Simulation summary

| Formula | System | Theory | Remark | Result |
|---|---|---|---|---|
| amorphous In-Ga oxide (In:Ga = 2:1) | O atom (bonded to 3 In at 2.07 to 2.24 Å), defect-free, quenched sample 5 | r2SCAN | such values missed their lab check; a learned potential made the glass; the sign means little, as η is near 1 | ¹⁷O QCC (C_Q) -5.16 MHz; asymmetry parameter η of the electric field gradient tensor 0.95 |
| amorphous multicomponent oxide with In, Ga and Zn cations in a mole ratio of 1:4:1 | O atom (bonded to 3 Ga; 2.96 Å from the defect) at an O vacancy (charge +2; the missing O was bonded to 2 Ga and 2 Zn; nearest metals Ga at 2.0 Å, Zn at 2.4 Å, Ga at 2.8 Å, Zn at 2.9 Å and Zn at 3.3 Å) | LAK on r2SCAN geometries | such values missed their lab check; a learned potential made the glass | ¹⁷O QCC (C_Q) 4.82 MHz |
| amorphous GaZnO_x (Ga/Zn = 1/2) | O atom (bonded to 1 Ga and 2 Zn; 2.52 Å from the defect) at an O vacancy (charge 0; the missing O was bonded to 4 Zn; nearest metals Zn at 1.7 Å, Zn at 1.8 Å, Zn at 2.0 Å, Zn at 3.1 Å and Zn at 3.3 Å) | r2SCAN | such values missed their lab check; a learned potential made the glass | ¹⁷O QCC (C_Q) 4.12 MHz; asymmetry parameter η of the electric field gradient tensor 0.34 |
| a-Ga$_2$O$_3$ | O atom (bonded to 3 Ga at 1.85 to 2.04 Å), defect-free, quenched sample 8 | r2SCAN | such values missed their lab check; a learned potential made the glass | ¹⁷O QCC (C_Q) 5.60 MHz; asymmetry parameter η of the electric field gradient tensor 0.49 |
| a-In$_2$O$_3$ | O atom (bonded to 4 In at 2.07 to 2.28 Å) (the lower in coupling of 2 such), defect-free, quenched sample 6 | r2SCAN | such values missed their lab check; a learned potential made the glass | ¹⁷O QCC (C_Q) -2.22 MHz; asymmetry parameter η of the electric field gradient tensor 0.64 |
| amorphous In-Ga-Zn oxide (In:Ga:Zn = 2:1:1) | O atom (bonded to 4 In; 3.69 Å from the defect) at interstitial H (charge -1; as a hydroxyl; nearest metals Zn at 2.6 Å, In at 2.7 Å, In at 3.0 Å, In at 3.1 Å and In at 3.1 Å) | r2SCAN | such values missed their lab check; a learned potential made the glass; metals trap two of the electrons, and in HSE06 such forms are almost never as stable as charge +1; includes a lasting rearrangement of the glass | ¹⁷O QCC (C_Q) -2.48 MHz; asymmetry parameter η of the electric field gradient tensor 0.24 |
| amorphous multicomponent oxide with In, Ga and Zn cations in a mole ratio of 1:3:6 | O atom (bonded to 1 Ga and 3 Zn; 3.73 Å from the defect) at interstitial H (charge -1; as a hydroxyl; nearest metals Zn at 2.6 Å, Zn at 2.7 Å, Zn at 2.9 Å, Ga at 3.0 Å and In at 3.2 Å) | r2SCAN | such values missed their lab check; a learned potential made the glass; it may ionize in a larger cell; metals trap two of the electrons, and in HSE06 such forms are almost never as stable as charge +1 | ¹⁷O QCC (C_Q) 3.14 MHz; asymmetry parameter η of the electric field gradient tensor 0.25 |
| amorphous GaZnO_x (Ga/Zn = 5/1) | O atom (bonded to 2 Ga and 1 Zn; 2.58 Å from the defect) at an O vacancy (charge +2; the missing O was bonded to 2 Ga and 1 Zn; nearest metals Ga at 1.8 Å, Zn at 2.4 Å, Ga at 2.5 Å, Ga at 3.2 Å and Ga at 3.5 Å) | r2SCAN | such values missed their lab check; a learned potential made the glass | ¹⁷O QCC (C_Q) 4.47 MHz; asymmetry parameter η of the electric field gradient tensor 0.48 |
| amorphous In-Ga-Zn oxide (In:Ga:Zn = 1:1:2) | O atom (bonded to 1 In, 1 Ga and 2 Zn; 3.15 Å from the defect) at interstitial H (charge -1; as H on metal; nearest metals Zn at 1.8 Å, Zn at 1.8 Å, Zn at 2.5 Å, Zn at 2.7 Å and In at 3.0 Å) | r2SCAN | such values missed their lab check; a learned potential made the glass; usually not the lowest form at this charge | ¹⁷O QCC (C_Q) 1.67 MHz; asymmetry parameter η of the electric field gradient tensor 0.86 |
| amorphous Ga-Zn oxide (Ga:Zn = 2:1) | O atom (bonded to 2 Ga and 1 Zn; 3.73 Å from the defect) at an O vacancy holding two H (charge 0; as two H on metals; the missing O was bonded to 2 Ga and 1 Zn; nearest metals Ga at 1.7 Å, Ga at 1.9 Å, Zn at 2.0 Å, Zn at 3.0 Å and Ga at 3.1 Å) | r2SCAN | such values missed their lab check; a learned potential made the glass | ¹⁷O QCC (C_Q) 5.31 MHz; asymmetry parameter η of the electric field gradient tensor 0.20 |
| amorphous multicomponent oxide with In, Ga and Zn cations in a mole ratio of 1:3:2 | O atom (bonded to 1 In, 1 Ga and 2 Zn; 3.38 Å from the defect) at an O vacancy holding one H (charge +1; as H on metal; the missing O was bonded to 2 In, 1 Ga and 1 Zn; nearest metals In at 2.0 Å, Zn at 2.1 Å, In at 2.4 Å, Ga at 3.0 Å and Ga at 3.3 Å) | r2SCAN | such values missed their lab check; a learned potential made the glass | ¹⁷O QCC (C_Q) 3.39 MHz; asymmetry parameter η of the electric field gradient tensor 0.48 |
| a-InGaZnO$_4$ | O atom (bonded to 2 Ga and 1 Zn; 3.30 Å from the defect) at an O vacancy with one H 4.2 Å away (charge -1; as H on metal; the missing O was bonded to 2 In, 1 Ga and 1 Zn; the metals nearest to the vacant site are In at 1.6 Å, In at 2.0 Å, Zn at 2.2 Å, Ga at 3.3 Å and Ga at 3.4 Å) | r2SCAN | such values missed their lab check; a learned potential made the glass; metals trap two of the electrons, and in HSE06 such forms are almost never as stable as charge +1 | ¹⁷O QCC (C_Q) 5.50 MHz; asymmetry parameter η of the electric field gradient tensor 0.39 |
| amorphous multicomponent oxide with In, Ga and Zn cations in a mole ratio of 4:1:1 | O atom (bonded to 3 In and 1 Zn; 3.84 Å from the defect) at interstitial H (charge -1; as a hydroxyl; nearest metals In at 2.6 Å, In at 2.7 Å, In at 2.7 Å, In at 2.7 Å and In at 2.7 Å) | HSE06 on r2SCAN geometries | such values missed their lab check; a learned potential made the glass; the structure isn't a minimum in HSE06; it may ionize in a larger cell; metals trap two of the electrons, and in HSE06 such forms are almost never as stable as charge +1 | ¹⁷O QCC (C_Q) 0.69 MHz |
| amorphous In-Ga-Zn oxide (In:Ga:Zn = 3:2:1) | O atom (bonded to 2 In, 1 Ga and 1 Zn; 3.93 Å from the defect) at interstitial H (charge -1; as a hydroxyl; nearest metals Ga at 2.4 Å, Ga at 2.5 Å, In at 2.6 Å, In at 2.9 Å and Ga at 3.3 Å) | HSE06 on r2SCAN geometries | such values missed their lab check; a learned potential made the glass; metals trap two of the electrons, and in HSE06 such forms are almost never as stable as charge +1 | ¹⁷O QCC (C_Q) 3.22 MHz |
| amorphous GaZnO_x (Ga/Zn = 1/1) | O atom (bonded to 1 Ga and 3 Zn; 2.83 Å from the defect) at an O vacancy holding two H (charge +2; as one H on metal and a hydroxyl; the missing O was bonded to 2 Ga and 1 Zn; nearest metals Ga at 1.5 Å, Zn at 2.4 Å, Ga at 2.5 Å, Zn at 3.1 Å and Zn at 3.3 Å) | r2SCAN | such values missed their lab check; a learned potential made the glass; the sign means little, as η is near 1 | ¹⁷O QCC (C_Q) -2.16 MHz; asymmetry parameter η of the electric field gradient tensor 0.91 |
| amorphous multicomponent oxide with In, Ga and Zn cations in a mole ratio of 10:1:1 | O atom (bonded to 2 In and 1 Ga; 3.05 Å from the defect) at an O vacancy (charge 0; the missing O was bonded to 2 Ga and 1 Zn; nearest metals Ga at 1.5 Å, Ga at 1.7 Å, Zn at 2.1 Å, Ga at 3.2 Å and In at 3.5 Å) | HSE06 on r2SCAN geometries | such values missed their lab check; a learned potential made the glass; it may ionize in a larger cell | ¹⁷O QCC (C_Q) 4.21 MHz |